Mo3Al in Pm-3n, antisite disorder, long-range order parameter 0.50, where 1 is ordered and 0 random by r²SCAN on PBEsol geometries → rough share of the projected density of states at the Fermi level (on Al) 1 %, rough share of the projected density of states at the Fermi level (on Mo) 99 %
MoSi2 in I4/mmm, randomly placed interstitial H atoms, 12.2 per 100 lattice sites by r²SCAN on PBEsol geometries → rough share of the projected density of states at the Fermi level (on Mo) 71 %, rough share of the projected density of states at the Fermi level (on Si) 29 %, rough share of the projected density of states at the Fermi level (on H) 0.0 %
Ru2Al3 in I4/mmm, randomly placed interstitial O atoms, 6.0 per 100 lattice sites by r²SCAN on PBEsol geometries (remark: a cell changed shape, which a film might not allow) → rough share of the projected density of states at the Fermi level (on Al) 6 %, rough share of the projected density of states at the Fermi level (on Ru) 92 %, rough share of the projected density of states at the Fermi level (on O) 2 %
IrAl in Pm-3m, randomly placed Ir atoms on Al sites, 2.8 per 100 lattice sites, or 6% of the Al sites by r²SCAN on PBEsol geometries (remark: a cell changed shape, which a film might not allow) → rough share of the projected density of states at the Fermi level (on Ir) 99 %, rough share of the projected density of states at the Fermi level (on Al) 1 %